Relaxed structures from a DFT study of an O vacancy holding one H in amorphous In-W oxide (In:W = 5:1)

They can include metastable forms and reference structures, such as a clean host or a free molecule. Learned potentials proposed many of the starting structures, and made any amorphous part.

A periodic cell (HIn50O104W10, charge +1), relaxed in r2SCAN:
165
Lattice="13.1715 0 0 0 13.1715 0 0 0 13.1715" pbc="T T T"
In 9.302 6.546 0.006
O 8.161 10.94 0.049
W 6.53 10.028 0.105
In 8.114 2.761 0.205
In 1.815 10.639 0.243
In 1.54 0.76 0.384
O 2.312 3.094 0.588
O 9.615 4.132 0.629
O 6.504 0.507 0.655
In 11.774 9.301 0.651
O 3.257 12.486 0.739
O 12.703 1.72 0.837
In 0.517 6.225 1.018
O 12.231 4.793 1.116
In 6.165 7.038 1.136
O 3.905 6.826 1.215
In 8.613 12.665 1.212
O 5.657 10.902 1.383
O 7.391 8.728 1.528
O 4.419 1.807 1.552
O 6.788 3.163 1.736
O 13.058 10.75 1.692
O 10.088 6.825 1.85
O 12.965 7.974 1.933
O 2.578 9.961 2.048
O 10.414 13.097 2.294
W 6.041 1.36 2.352
O 1.454 0.996 2.477
In 10.404 4.852 2.475
In 3.933 11.514 2.519
W 12.573 2.081 2.6
In 2.767 2.681 2.634
O 1.819 5.644 2.583
O 10.616 9.694 2.607
O 7.9 1.077 2.704
O 5.666 5.887 2.781
O 10.997 2.845 2.907
W 3.651 6.034 2.873
O 8.086 11.489 2.882
In 11.691 11.67 2.972
O 0.614 3.308 3.236
In 8.563 9.461 3.172
O 5.473 12.983 3.2
In 0.931 9.659 3.264
In 11.321 7.777 3.376
O 3.77 4.274 3.639
In 6.623 4.267 3.583
O 12.452 0.771 3.821
O 8.546 5.045 3.769
O 5.689 2.353 3.926
In 9.469 0.597 4.028
O 11.572 5.784 4.015
O 3.637 7.219 4.079
O 4.821 10.295 4.155
In 0.346 5.113 4.307
O 9.303 7.633 4.334
O 0.257 11.521 4.328
In 6.664 11.661 4.441
O 3.035 12.028 4.381
O 3.088 1.886 4.543
In 1.462 0.202 4.573
O 1.044 7.001 4.728
O 12.592 8.926 4.699
O 10.77 12.067 5.013
O 2.226 9.468 5.117
O 7.954 10.053 5.155
W 8.935 6.119 5.365
W 4.324 2.927 5.518
O 8.015 13.105 5.455
O 10.147 1.769 5.643
O 5.66 4.171 5.578
W 3.638 10.516 5.573
In 12.189 10.648 5.877
O 9.819 4.66 5.989
O 7.301 6.133 6.046
O 0.608 1.314 6.19
O 13.058 4.3 6.156
W 0.731 7.956 6.239
O 5.499 11.487 6.224
In 11.777 0.636 6.315
In 9.086 11.455 6.295
O 4.915 1.637 6.55
O 3.087 3.694 6.618
O 4.276 9.216 6.797
O 9.786 6.987 6.853
O 2.991 11.711 6.924
In 11.471 5.335 7.049
O 12.532 7.12 6.972
O 0.477 9.645 7.04
In 8.645 1.421 7.104
O 2.064 7.41 7.231
O 10.565 10.161 7.216
In 1.062 3.063 7.398
O 12.639 12.161 7.369
In 5.018 12.964 7.582
In 6.069 9.813 7.717
O 10.028 13.05 7.695
In 9.152 8.685 7.879
In 6.51 5.767 7.981
O 8.006 10.609 7.987
O 7.005 0.524 8.074
O 4.52 6.113 8.078
O 7.147 7.964 8.193
In 1.242 11.273 8.206
O 8.299 2.946 8.532
In 3.557 7.923 8.553
O 1.513 4.777 8.744
In 3.559 4.373 8.795
In 11.099 11.563 8.821
O 2.504 2.337 8.956
O 10.941 5.067 9.03
O 5.535 11.47 9.05
O 4.582 0.963 9.296
O 2.441 9.925 9.259
O 1.659 13.042 9.329
O 5.539 3.9 9.403
In 12.193 3.238 9.517
In 7.529 12.098 9.454
In 6.589 2.08 9.62
O 5.09 8.944 9.568
O 12.824 10.658 9.749
O 7.606 5.804 9.804
O 9.864 8.615 9.807
In 9.136 4.232 10.001
W 2.869 0.905 10.081
H 12.303 0.657 10.305
O 2.527 7.303 10.271
O 12.987 7.268 10.259
O 9.475 11.67 10.298
In 11.018 7.03 10.44
In 6.68 7.796 10.36
O 11.623 0 10.514
In 4.122 10.589 10.493
In 1.152 5.653 10.629
In 1.065 8.916 10.571
O 7.59 0.568 10.728
O 10.502 2.695 10.885
In 9.65 0.7 11.129
O 3.046 4.208 11.079
O 3.578 12.563 11.077
O 12.931 4.173 11.238
O 5.134 6.595 11.159
O 7.583 3.326 11.402
In 6.243 4.91 11.386
O 10.114 5.499 11.527
O 2.152 1.648 11.639
In 9.478 9.889 11.576
O 7.569 9.068 11.678
In 12.492 11.493 11.655
O 4.68 1.884 11.812
O 2.931 9.532 11.975
O 5.707 11.115 11.957
In 3.535 7.479 12.225
W 3.602 3.219 12.45
O 0.212 9.589 12.373
O 10.522 8.152 12.452
O 0.915 12.326 12.525
In 11.359 3.943 12.568
O 1.703 6.415 12.584
In 4.911 13.009 12.672
O 10.863 10.949 12.753
O 7.331 6.036 12.957
O 5.394 8.57 13.02
O 9.25 1.038 13.11
O 4.854 4.312 13.055

A periodic cell (HIn50O104W10, charge +1), relaxed in HSE06:
165
Lattice="13.1715 0 0 0 13.1715 0 0 0 13.1715" pbc="T T T"
W 6.525 10.033 0.117
O 8.146 10.942 0.062
In 8.131 2.793 0.203
In 1.821 10.631 0.241
In 1.543 0.748 0.408
O 2.33 3.039 0.597
O 9.629 4.154 0.611
In 11.778 9.31 0.631
O 6.475 0.472 0.686
O 3.251 12.484 0.767
O 12.726 1.698 0.867
In 0.524 6.241 1.009
O 12.232 4.832 1.051
In 6.175 7.04 1.123
O 3.924 6.827 1.203
In 8.579 12.671 1.225
O 5.634 10.867 1.392
O 7.387 8.729 1.529
O 4.433 1.798 1.59
O 6.811 3.133 1.735
O 13.03 10.745 1.703
O 10.077 6.824 1.832
O 12.955 7.984 1.894
O 2.553 9.987 2.058
O 10.373 13.069 2.314
W 6.043 1.34 2.364
In 10.432 4.868 2.447
O 1.463 1.002 2.507
In 3.928 11.511 2.543
W 12.605 2.09 2.61
In 2.788 2.666 2.65
O 1.832 5.685 2.564
O 10.607 9.693 2.602
O 7.889 1.067 2.734
O 5.669 5.854 2.734
O 11.048 2.88 2.881
W 3.662 6.03 2.854
O 8.045 11.486 2.876
In 11.67 11.666 2.967
O 0.64 3.325 3.23
In 8.561 9.481 3.151
O 5.472 12.981 3.222
In 11.337 7.785 3.334
In 0.921 9.7 3.269
O 3.755 4.284 3.618
In 6.642 4.263 3.562
O 12.44 0.785 3.812
O 8.55 5.062 3.769
O 5.701 2.359 3.92
O 11.634 5.801 3.936
In 9.451 0.577 4.042
O 3.684 7.198 4.061
O 4.81 10.312 4.179
In 0.369 5.118 4.305
O 9.341 7.636 4.311
O 0.235 11.531 4.324
O 3.018 12.02 4.395
In 6.656 11.649 4.456
In 1.459 0.197 4.584
O 3.113 1.893 4.559
O 12.615 8.922 4.684
O 1.082 6.986 4.757
O 10.77 12.053 5.012
O 2.232 9.464 5.125
O 7.966 10.055 5.129
W 8.95 6.157 5.341
W 4.358 2.913 5.52
O 5.66 4.174 5.544
O 8.017 13.08 5.472
O 10.137 1.742 5.646
W 3.626 10.508 5.593
O 9.877 4.724 5.934
In 12.188 10.644 5.871
O 7.301 6.169 5.984
O 0.595 1.316 6.18
O 13.09 4.317 6.157
W 0.726 7.957 6.232
O 5.482 11.495 6.242
In 11.776 0.625 6.31
In 9.092 11.44 6.281
O 4.977 1.636 6.536
O 3.135 3.651 6.648
O 4.287 9.214 6.803
O 9.721 7.021 6.851
O 12.517 7.122 6.934
O 2.965 11.672 6.925
In 11.497 5.324 7.05
O 0.461 9.642 7.026
In 8.658 1.406 7.121
O 10.565 10.173 7.215
O 2.038 7.443 7.256
In 1.076 3.066 7.4
O 12.638 12.154 7.358
In 5.055 12.973 7.595
In 6.052 9.842 7.742
O 10.046 13.054 7.69
In 6.54 5.968 7.908
In 9.16 8.716 7.898
O 8.002 10.62 7.964
O 7.018 0.523 8.091
O 4.55 6.088 8.121
O 7.149 8.026 8.225
In 1.222 11.25 8.215
O 8.307 2.92 8.545
In 3.552 7.898 8.562
O 1.57 4.767 8.743
In 3.589 4.328 8.815
In 11.097 11.575 8.815
O 2.467 2.292 8.97
O 10.917 5.065 9.003
O 5.563 11.469 9.073
O 4.549 0.924 9.287
O 2.421 9.925 9.285
O 1.654 13.003 9.347
In 12.171 3.246 9.501
In 7.556 12.098 9.451
In 6.609 2.068 9.637
O 5.453 3.787 9.583
O 5.069 8.937 9.57
O 12.799 10.68 9.749
O 7.545 5.797 9.752
O 9.881 8.618 9.806
In 9.114 4.25 9.979
W 2.852 0.874 10.082
H 12.272 0.681 10.346
O 2.528 7.303 10.275
O 12.992 7.269 10.255
O 9.48 11.655 10.281
In 6.641 7.801 10.413
In 11.031 7.053 10.452
In 4.115 10.582 10.502
O 11.604 0.017 10.552
In 1.162 5.651 10.612
In 1.076 8.901 10.587
O 7.627 0.571 10.711
O 10.502 2.717 10.88
O 2.991 4.17 11.106
O 3.569 12.537 11.085
In 9.655 0.733 11.152
O 12.909 4.206 11.194
O 5.122 6.591 11.186
O 7.615 3.356 11.411
In 6.216 4.891 11.362
O 10.093 5.529 11.493
O 2.142 1.606 11.64
In 9.478 9.889 11.565
In 12.502 11.5 11.65
O 7.569 9.095 11.663
O 4.648 1.831 11.837
O 2.941 9.519 11.992
O 5.693 11.111 11.982
In 3.527 7.47 12.236
W 3.588 3.182 12.442
O 10.519 8.153 12.447
O 0.225 9.601 12.363
In 11.35 4 12.525
O 1.691 6.43 12.57
O 0.895 12.315 12.577
O 10.874 10.928 12.721
In 4.884 12.986 12.692
O 7.33 6.065 12.922
O 4.841 4.268 13.026
O 5.423 8.569 13.005
O 9.209 1.041 13.119
In 9.297 6.552 13.165

A periodic cell (HIn50O104W10, charge +1), relaxed in r2SCAN:
165
Lattice="13.1715 0 0 0 13.1715 0 0 0 13.1715" pbc="T T T"
O 9.265 1.006 0.008
In 9.377 6.49 0.001
W 6.497 10.035 0.143
O 8.144 10.944 0.101
In 8.242 2.784 0.183
In 1.815 10.558 0.224
In 1.566 0.643 0.453
O 2.471 3.291 0.593
O 9.705 4.191 0.56
In 11.806 9.356 0.627
O 6.541 0.426 0.667
O 3.289 12.426 0.709
O 12.776 1.69 0.829
O 12.302 4.807 0.969
In 0.564 6.272 0.971
O 3.918 6.771 1.15
In 6.204 7.051 1.151
In 8.634 12.647 1.276
O 4.468 1.82 1.361
O 5.663 10.875 1.464
O 7.392 8.737 1.575
O 6.88 3.134 1.684
O 13.076 10.767 1.694
O 10.135 6.805 1.851
O 12.982 7.996 1.891
O 2.572 9.957 2.058
W 6.105 1.332 2.284
O 10.426 13.139 2.331
In 10.5 4.846 2.437
O 1.545 1.015 2.489
O 10.588 9.677 2.538
In 3.915 11.523 2.53
W 12.629 2.092 2.586
In 2.891 2.682 2.588
O 1.811 5.73 2.566
O 7.871 1.073 2.839
O 5.678 5.861 2.753
W 3.661 6.061 2.849
O 11.048 2.864 2.875
O 8.064 11.527 2.942
In 11.652 11.634 2.943
O 0.665 3.332 3.187
In 8.548 9.501 3.209
O 5.429 13.031 3.191
In 11.35 7.792 3.344
In 0.928 9.702 3.286
In 6.687 4.256 3.522
O 5.546 2.432 3.741
O 3.713 4.357 3.678
O 8.607 5.041 3.745
O 12.51 0.803 3.809
O 11.667 5.783 3.979
O 3.68 7.295 4.009
In 9.561 0.503 4.152
O 4.783 10.346 4.19
In 0.445 5.128 4.269
O 0.217 11.553 4.326
O 9.356 7.639 4.358
O 2.993 12.057 4.398
In 6.6 11.714 4.476
In 1.411 0.225 4.591
O 3.054 1.981 4.559
O 1.073 7.029 4.745
O 12.576 8.963 4.682
O 10.551 11.795 4.849
O 2.191 9.495 5.15
O 7.826 10.04 5.165
W 8.983 6.109 5.343
W 4.447 2.83 5.478
O 5.813 4.048 5.528
O 7.974 13.128 5.512
W 3.592 10.564 5.602
O 10.233 1.589 5.833
O 9.908 4.64 5.936
In 12.1 10.767 5.859
O 7.337 6.107 5.995
O 0.033 4.287 6.16
W 0.693 8.01 6.216
O 0.794 1.379 6.254
O 5.081 1.414 6.264
In 9.005 11.401 6.314
O 5.423 11.545 6.274
O 3.39 3.505 6.845
O 4.251 9.245 6.804
O 9.771 6.925 6.894
O 12.504 7.133 6.933
In 11.972 1.157 6.957
In 11.563 5.3 6.951
O 0.356 9.698 6.996
O 2.893 11.714 6.965
In 8.556 1.402 7.134
O 10.528 10.171 7.242
O 2.005 7.507 7.265
In 1.327 3.111 7.352
O 12.491 12.275 7.386
In 6.027 9.868 7.723
In 4.877 13.003 7.666
In 9.164 8.668 7.886
In 6.656 5.838 7.98
O 4.655 6.204 8.015
O 7.947 10.544 8.01
O 9.494 12.859 7.97
O 6.778 0.735 8.182
O 7.156 7.967 8.185
In 1.119 11.194 8.219
O 8.404 2.982 8.542
In 3.577 7.954 8.527
O 1.752 4.712 8.676
In 3.782 4.524 8.842
O 3.75 1.165 8.902
In 11.015 11.609 8.862
O 11.06 5.083 8.968
O 5.536 11.576 9.089
O 1.307 2.057 9.344
O 2.415 9.873 9.253
In 7.645 12.213 9.309
O 5.673 3.939 9.434
H 11.79 4.767 9.566
O 5.107 8.999 9.555
In 12.262 2.138 9.717
O 12.695 10.542 9.708
O 1.373 12.659 9.674
In 6.77 2.18 9.77
O 7.742 5.829 9.803
O 9.763 8.63 9.852
In 9.267 4.227 10
W 2.473 0.789 10.128
O 2.579 7.186 10.214
O 13.034 7.155 10.236
In 6.739 7.868 10.329
O 9.444 11.612 10.383
O 11.661 0.113 10.46
In 11.072 7.252 10.548
In 4.106 10.614 10.486
In 1.192 5.492 10.567
In 1.111 8.816 10.582
O 7.677 0.564 10.748
O 12.824 4.009 10.822
O 10.49 2.631 10.962
O 3.127 4.068 11.026
O 3.612 12.631 10.974
O 5.207 6.622 11.084
In 9.727 0.54 11.236
O 7.706 3.389 11.411
In 6.371 4.984 11.393
O 10.247 5.55 11.46
In 12.514 11.574 11.536
O 7.552 9.071 11.743
In 9.439 9.936 11.662
O 2.283 1.583 11.834
O 4.886 1.878 11.751
O 2.936 9.459 11.941
O 5.63 11.109 12.029
In 3.579 7.408 12.18
O 0.213 9.562 12.325
In 11.46 3.954 12.438
W 3.75 3.169 12.455
O 1.71 6.343 12.492
O 10.528 8.182 12.478
O 0.946 12.259 12.525
In 4.897 13.064 12.631
O 10.918 11.003 12.735
O 4.983 4.339 12.96
O 7.394 6.062 12.976
O 5.384 8.562 13.057

A periodic cell (HIn50O104W10, charge +1), relaxed in HSE06:
165
Lattice="13.1715 0 0 0 13.1715 0 0 0 13.1715" pbc="T T T"
O 9.242 1.009 0.009
O 8.129 10.958 0.107
In 8.244 2.794 0.185
W 6.496 10.046 0.153
In 1.8 10.545 0.234
In 1.572 0.648 0.462
O 9.704 4.206 0.533
O 2.462 3.179 0.591
In 11.81 9.351 0.605
O 6.521 0.431 0.705
O 3.288 12.459 0.747
O 12.795 1.654 0.854
O 12.296 4.82 0.889
In 0.564 6.256 0.952
O 3.943 6.787 1.131
In 6.222 7.061 1.123
In 8.609 12.665 1.292
O 4.497 1.815 1.513
O 5.636 10.864 1.456
O 7.382 8.753 1.57
O 6.913 3.118 1.706
O 13.053 10.738 1.709
O 10.11 6.787 1.83
O 12.97 7.978 1.83
O 2.554 9.998 2.07
W 6.121 1.328 2.33
O 10.409 13.107 2.342
In 10.498 4.847 2.42
O 1.547 1.012 2.515
O 1.841 5.751 2.534
O 10.581 9.659 2.524
W 12.658 2.09 2.588
In 2.888 2.671 2.617
In 3.917 11.539 2.555
O 5.702 5.851 2.702
O 11.094 2.885 2.841
W 3.693 6.057 2.817
O 7.9 1.062 2.858
O 8.036 11.517 2.931
In 11.622 11.604 2.931
O 0.695 3.337 3.166
In 8.553 9.517 3.193
O 5.454 13.027 3.232
In 11.373 7.778 3.285
In 0.93 9.742 3.302
In 6.724 4.283 3.53
O 3.743 4.357 3.613
O 12.505 0.822 3.811
O 5.667 2.434 3.82
O 8.629 5.058 3.784
O 11.752 5.782 3.865
O 3.728 7.261 3.991
In 9.558 0.487 4.157
In 0.492 5.133 4.233
O 4.77 10.367 4.215
O 9.413 7.645 4.33
O 0.184 11.552 4.322
O 2.971 12.046 4.407
In 6.6 11.695 4.494
In 1.392 0.198 4.588
O 3.129 1.996 4.578
O 12.601 8.941 4.657
O 1.126 7.006 4.776
O 10.544 11.766 4.84
O 7.841 10.042 5.145
O 2.192 9.484 5.158
W 9.015 6.186 5.366
W 4.504 2.837 5.493
O 5.782 4.123 5.53
O 7.985 13.109 5.523
W 3.573 10.555 5.622
O 10.245 1.567 5.832
O 10.001 4.757 5.925
O 7.334 6.152 5.934
In 12.085 10.758 5.856
O 0.123 4.261 6.121
O 0.803 1.365 6.231
W 0.66 7.992 6.202
O 5.157 1.461 6.314
In 9.006 11.397 6.306
O 5.393 11.557 6.295
O 4.253 9.244 6.817
In 11.992 1.147 6.949
O 3.426 3.489 6.858
O 9.638 7.031 6.909
O 12.458 7.094 6.86
In 11.68 5.194 6.966
O 0.316 9.678 6.981
O 2.841 11.662 6.955
In 8.582 1.382 7.137
In 1.381 3.072 7.337
O 1.94 7.535 7.3
O 10.515 10.195 7.252
O 12.488 12.268 7.373
In 4.932 13.026 7.682
In 5.988 9.912 7.772
In 6.674 6.016 7.895
In 9.142 8.745 7.949
O 7.92 10.582 7.993
O 9.506 12.855 7.971
O 4.669 6.201 8.063
O 6.817 0.724 8.198
In 1.084 11.157 8.226
O 7.136 8.056 8.257
O 8.42 2.966 8.529
In 3.549 7.95 8.524
O 1.78 4.683 8.664
In 3.806 4.496 8.834
O 3.728 1.092 8.899
O 11.066 5.018 8.927
In 11.014 11.632 8.864
O 5.542 11.59 9.117
O 1.304 2.008 9.301
O 2.384 9.872 9.279
In 7.667 12.222 9.324
O 5.564 3.81 9.617
H 11.779 4.74 9.56
O 5.054 9.006 9.571
In 12.258 2.142 9.699
O 7.669 5.797 9.732
O 12.66 10.568 9.711
O 1.356 12.62 9.688
In 6.823 2.183 9.761
O 9.804 8.671 9.873
In 9.247 4.248 9.965
W 2.448 0.748 10.12
O 2.57 7.186 10.212
O 13.031 7.156 10.235
In 6.666 7.88 10.386
O 9.45 11.627 10.386
O 11.66 0.135 10.481
In 1.193 5.487 10.536
In 4.083 10.619 10.508
In 11.089 7.299 10.586
In 1.123 8.795 10.603
O 7.708 0.581 10.741
O 12.811 4.024 10.773
O 10.492 2.65 10.94
O 3.046 4.051 11.022
O 3.587 12.617 10.999
O 5.185 6.613 11.113
In 9.739 0.563 11.249
O 7.726 3.41 11.415
In 6.338 4.958 11.37
O 10.23 5.576 11.405
In 12.521 11.588 11.533
O 7.543 9.114 11.719
In 9.433 9.953 11.664
O 2.218 1.558 11.792
O 4.801 1.835 11.837
O 2.933 9.447 11.965
O 5.619 11.114 12.043
In 3.561 7.397 12.185
O 0.219 9.564 12.311
W 3.695 3.161 12.423
In 11.443 3.987 12.381
O 1.706 6.33 12.476
O 10.511 8.18 12.487
O 0.923 12.244 12.583
O 10.934 10.981 12.711
In 4.886 13.034 12.668
O 4.924 4.317 12.93
O 7.388 6.096 12.919
O 5.411 8.572 13.035
In 9.374 6.467 13.155

A periodic cell (HIn50O104W10, charge +1), relaxed in r2SCAN:
165
Lattice="13.1715 0 0 0 13.1715 0 0 0 13.1715" pbc="T T T"
In 9.169 6.999 -0.001
W 6.561 9.997 0.015
In 1.875 10.656 0.15
In 8.184 2.658 0.374
In 1.718 0.754 0.471
O 2.285 3.014 0.54
In 11.856 9.468 0.553
O 3.454 12.561 0.605
O 6.393 0.633 0.68
O 9.739 3.909 0.727
O 12.74 1.784 0.862
In 0.685 6.252 1.081
In 8.654 12.666 1.147
O 4.052 6.809 1.182
In 6.219 7.048 1.172
O 12.33 4.9 1.299
O 5.77 10.852 1.348
O 7.574 8.681 1.415
O 13.116 10.838 1.64
O 4.346 1.982 1.775
O 6.743 3.262 1.768
O 10.167 6.853 1.751
O 13.079 8.049 1.863
O 2.651 10.055 1.956
O 10.428 13.153 2.229
W 5.99 1.469 2.32
O 2.14 5.324 2.301
In 10.337 4.885 2.421
In 4.039 11.588 2.421
O 1.502 1.137 2.522
O 7.986 1.187 2.519
O 10.668 9.76 2.509
W 12.603 2.094 2.617
In 2.662 2.987 2.708
W 3.779 6.031 2.864
O 5.771 6.006 2.915
O 8.1 11.538 2.851
In 11.713 11.735 2.921
O 11.093 2.931 3.003
In 11.378 7.818 3.219
In 8.614 9.53 3.161
In 0.992 9.74 3.176
O 5.521 13.061 3.197
O 0.576 3.362 3.405
In 6.692 4.326 3.692
O 12.47 0.715 3.763
O 3.957 4.346 3.788
O 8.621 5.072 3.756
O 3.455 7.302 3.934
In 9.39 0.631 3.958
O 5.873 2.402 4.019
O 11.263 5.865 4.135
O 4.846 10.337 4.092
O 9.406 7.764 4.26
O 0.267 11.496 4.301
O 3.057 12.033 4.278
In 6.646 11.715 4.439
In 1.53 0.215 4.546
O 3.138 2.018 4.552
In 13.004 4.879 4.623
O 0.907 6.636 4.617
O 12.689 8.822 4.605
O 10.75 11.994 4.92
O 2.243 9.42 5
O 7.921 10.107 5.148
W 9.172 6.191 5.281
O 7.974 13.136 5.449
O 10.193 1.728 5.534
W 4.473 2.915 5.524
W 3.623 10.503 5.492
O 5.728 4.245 5.73
In 12.145 10.548 5.782
O 7.492 6.269 5.877
In 11.789 0.573 6.122
O 0.635 1.337 6.099
O 9.882 4.712 6.083
W 0.762 7.791 6.056
O 5.423 11.543 6.213
In 9.065 11.516 6.286
O 5.106 1.543 6.409
O 12.799 4.078 6.499
O 4.298 9.206 6.704
O 3.273 3.492 6.827
O 9.928 7.105 6.8
O 2.848 11.626 6.808
O 12.683 6.918 6.931
O 0.402 9.449 6.923
H 7.846 3.103 6.999
O 2.201 7.355 6.968
In 8.588 1.508 7.09
O 10.536 10.225 7.182
O 12.644 12.114 7.213
In 1.204 2.994 7.368
In 11.366 5.361 7.377
In 6.062 9.863 7.635
In 4.95 13.028 7.601
O 10.02 13.101 7.569
In 6.71 5.872 7.771
In 9.194 8.755 7.861
O 7.949 10.682 8.028
O 4.713 6.121 8.078
O 7.22 7.991 8.13
In 1.136 11.051 8.059
O 6.899 0.591 8.261
In 3.569 7.883 8.443
O 1.702 4.639 8.689
O 3.619 1.126 8.797
In 3.76 4.431 8.806
In 11.105 11.736 8.755
O 5.36 11.498 8.993
O 1.061 1.906 9.162
O 2.389 9.783 9.171
O 10.73 5.322 9.254
O 8.868 2.155 9.44
O 5.12 8.924 9.461
In 7.374 12.119 9.539
O 1.367 12.526 9.531
O 5.529 3.701 9.653
O 7.634 5.683 9.71
O 12.647 10.613 9.656
O 9.863 8.71 9.799
In 6.743 2.043 9.903
W 2.419 0.645 10.053
O 2.569 7.203 10.168
O 9.397 11.917 10.239
In 9.317 4.155 10.284
O 12.981 7.182 10.261
In 6.721 7.776 10.269
In 4.057 10.518 10.389
O 11.826 0.284 10.479
In 10.977 7.114 10.502
In 1.176 5.575 10.553
In 1.087 8.8 10.572
In 12.842 2.205 10.696
In 9.818 0.865 10.949
O 3.531 12.606 10.931
O 6.684 0.281 10.996
O 2.978 4.202 10.986
O 5.194 6.579 11.096
O 10.828 2.787 11.221
In 6.325 4.916 11.407
O 13.169 4.105 11.477
In 9.517 10.068 11.49
In 12.582 11.677 11.483
O 1.801 1.6 11.565
O 7.65 3.33 11.572
O 7.685 8.961 11.661
O 4.44 1.864 11.821
O 10.119 5.648 11.768
O 2.957 9.473 11.894
O 5.654 10.961 11.867
In 3.604 7.422 12.179
O 0.262 9.694 12.261
W 3.538 3.283 12.406
O 10.567 8.356 12.415
In 5.122 13.034 12.384
O 1.736 6.48 12.537
O 10.953 11.105 12.62
O 0.98 12.377 12.562
In 11.453 4.195 12.709
O 9.071 0.911 12.855
O 4.808 4.341 13.006
O 7.37 6.031 13.002
O 5.45 8.529 12.988
O 8.167 10.975 13.095

A periodic cell (HIn50O104W10, charge +1), relaxed in HSE06:
165
Lattice="13.1715 0 0 0 13.1715 0 0 0 13.1715" pbc="T T T"
W 6.549 10.023 0.039
In 1.849 10.633 0.155
In 8.228 2.728 0.341
In 1.724 0.732 0.448
In 11.825 9.455 0.546
O 2.335 3.027 0.563
O 3.433 12.564 0.621
O 6.425 0.535 0.715
O 9.741 4.021 0.717
O 12.778 1.805 0.865
In 0.643 6.338 1.023
O 4.115 6.817 1.134
O 12.327 4.967 1.244
In 6.261 7.066 1.157
In 8.586 12.684 1.156
O 5.701 10.853 1.339
O 7.492 8.756 1.461
O 13.056 10.824 1.646
O 4.422 1.967 1.691
O 6.801 3.218 1.744
O 10.117 6.847 1.804
O 13.009 8.076 1.851
O 2.591 10.07 1.97
O 10.362 13.105 2.233
W 6.028 1.42 2.325
O 2.095 5.566 2.276
In 3.999 11.579 2.44
O 1.523 1.103 2.515
In 10.372 4.892 2.464
O 10.618 9.751 2.53
O 7.949 1.162 2.599
W 12.675 2.112 2.611
In 2.756 2.857 2.706
O 5.779 5.938 2.821
W 3.772 6.042 2.824
O 8.048 11.557 2.881
In 11.665 11.716 2.909
O 11.18 2.964 2.965
In 11.345 7.829 3.236
In 8.575 9.554 3.169
In 0.943 9.755 3.181
O 5.481 13.063 3.216
O 0.665 3.382 3.36
In 6.712 4.306 3.629
O 12.47 0.723 3.713
O 3.875 4.345 3.698
O 8.627 5.074 3.786
O 3.599 7.287 3.942
In 9.365 0.535 3.98
O 5.835 2.406 3.974
O 11.354 5.867 4.11
O 4.811 10.36 4.12
O 9.38 7.743 4.276
O 0.213 11.495 4.295
O 3.007 12.005 4.288
In 6.592 11.7 4.464
In 1.486 0.167 4.559
O 3.191 1.966 4.568
In 13.117 4.92 4.57
O 0.978 6.686 4.635
O 12.672 8.83 4.603
O 10.717 11.973 4.915
O 2.222 9.379 4.999
O 7.887 10.108 5.148
W 9.132 6.206 5.31
O 10.185 1.679 5.499
W 4.497 2.897 5.519
W 3.569 10.48 5.516
O 7.941 13.103 5.479
O 5.702 4.247 5.622
In 12.114 10.55 5.787
O 7.469 6.25 5.921
In 11.776 0.555 6.109
O 0.612 1.33 6.074
O 9.901 4.742 6.062
W 0.761 7.82 6.058
O 5.356 11.573 6.245
In 9.029 11.492 6.296
O 5.186 1.595 6.445
O 12.887 4.119 6.448
O 4.295 9.21 6.713
O 3.288 3.474 6.809
O 9.869 7.122 6.812
O 2.735 11.535 6.788
O 12.657 6.94 6.876
O 0.36 9.462 6.918
H 7.875 3.068 6.988
O 2.155 7.395 7.026
In 8.588 1.481 7.069
O 10.5 10.229 7.183
O 12.611 12.111 7.203
In 11.409 5.345 7.317
In 1.227 2.982 7.352
In 5.024 13.073 7.635
O 10.003 13.1 7.554
In 6.025 9.902 7.669
In 6.731 5.968 7.836
In 9.179 8.768 7.894
O 7.92 10.695 8.043
O 4.725 6.111 8.077
In 1.061 11.003 8.121
O 7.205 8.041 8.193
O 6.936 0.591 8.303
In 3.571 7.867 8.455
O 1.759 4.594 8.707
In 11.061 11.76 8.746
O 3.618 1.096 8.789
In 3.8 4.41 8.797
O 5.359 11.518 9.023
O 1.065 1.899 9.144
O 10.754 5.316 9.184
O 2.345 9.774 9.24
O 8.898 2.154 9.472
O 5.08 8.944 9.465
O 1.369 12.531 9.512
O 12.572 10.672 9.648
In 7.37 12.117 9.59
O 5.537 3.679 9.681
O 7.664 5.689 9.71
O 9.892 8.694 9.804
In 6.788 2.052 9.928
W 2.415 0.633 10.04
In 9.372 4.144 10.242
O 2.618 7.158 10.175
O 13.018 7.155 10.24
In 6.682 7.842 10.324
O 9.388 11.934 10.258
In 11.02 7.103 10.447
In 4.037 10.526 10.415
O 11.827 0.3 10.527
In 1.208 5.544 10.541
In 12.863 2.189 10.69
In 1.164 8.703 10.674
O 3.504 12.608 10.936
O 6.669 0.301 11.013
In 9.834 0.873 10.988
O 3.002 4.193 11.045
O 5.212 6.581 11.087
O 10.855 2.786 11.236
O 0.02 4.088 11.447
In 6.365 4.938 11.373
In 9.519 10.041 11.489
In 12.569 11.668 11.482
O 1.77 1.559 11.553
O 7.696 3.372 11.557
O 7.638 9.12 11.583
O 10.214 5.61 11.698
O 4.419 1.839 11.836
O 2.966 9.449 11.93
O 5.611 10.99 11.898
In 3.64 7.406 12.207
O 0.252 9.679 12.257
W 3.594 3.282 12.44
O 10.55 8.31 12.418
In 5.112 13.031 12.406
O 1.697 6.588 12.494
O 10.946 11.062 12.595
O 0.946 12.344 12.595
In 11.5 4.17 12.705
O 9.066 0.952 12.886
O 7.406 6.109 12.935
O 5.505 8.533 12.933
O 4.887 4.321 12.988
O 8.142 10.993 13.128
In 9.293 6.818 13.157
